First-principles data

AgZrTiS4 (Imm2) | r2SCAN meta-GGA | single-crystal elastic constant C44 26.1 GPa | single-crystal elastic constant C55 28.8 GPa | single-crystal elastic constant C66 17.1 GPa
SrPd4SbAs2 (P4/mmm) | r2SCAN meta-GGA | wavelength of the dip in reflectivity 570 nm | reflectance at the dip minimum 44 %
La2Ni3Si5 (Ibam) | r2SCAN meta-GGA | R at λ = 450 nm 47 % | R at λ = 550 nm 48 % | R at λ = 633 nm 50 % | R at λ = 650 nm 49 %
SbSiSe3 (R-3) | r2SCAN+rVV10 | conduction-band effective mass parallel to the ab plane 0.16 m_e | me*[001] 0.42 m_e
RbPdInF6 (C2) | r2SCAN meta-GGA | ΔEf -2.3 eV per atom
LiCuThS3 (Cmcm) | r2SCAN meta-GGA | occupied S 3p band center relative to the valence band maximum -2.65 eV
Pd7Cu (Fm-3m) | r2SCAN meta-GGA | ħω_p 6.33 eV | rms Fermi velocity ⟨v_F²⟩^(1/2) 4.33 ×10⁵ m/s | product of electrical resistivity ρ and carrier mean free path λ 6.57 ×10⁻¹⁶ Ω m² | current spin polarisation P -5 %
LaMgNiSi2 (I-4m2) | r2SCAN meta-GGA | ħω_p 3.68 eV | rms Fermi velocity ⟨v_F²⟩^(1/2) 5.69 ×10⁵ m/s | product of electrical resistivity ρ and carrier mean free path λ 21.0 ×10⁻¹⁶ Ω m² | lowest plasma frequency ωp 3.27 eV | ωp,max 3.87 eV | resistivity scaling figure of merit ρλ for the best axis 20.1 ×10⁻¹⁶ Ω m²
Sr2CaTeO6 (R-3) | r2SCAN shifted to the HSE06 gap | optical absorption edge at 1 μm⁻¹ (direct transitions only) 5.95 eV | computed onset energy in excess of the band gap Eg 0.57 eV | optical absorption edge at 10 μm⁻¹ (direct transitions only) 6.32 eV | direct-transition absorption coefficient α(589 nm) 0.00 per μm | ideal PCE at 0.5 μm absorber thickness (direct transitions only) 0.0 %
Ni2GaAl3 (P-4m2) | r2SCAN meta-GGA | bulk elastic modulus 123 GPa
Sc2Ru6BC (Fm-3m) | r2SCAN meta-GGA | EFG Vzz (Sc) 0.00 ×10²¹ V/m² | EFG Vzz (Ru) -10.9 ×10²¹ V/m² | Ru-site field-gradient asymmetry parameter 0.00 | magnitude of the Ru quadrupole coupling constant 121 MHz | Ru NQR frequency ν_NQR (highest line) 36.4 MHz | EFG Vzz (B) 0.00 ×10²¹ V/m²
Na4Ag2SbP (Amm2) | r2SCAN meta-GGA | E(VB) − E(VB−1) 0.13 eV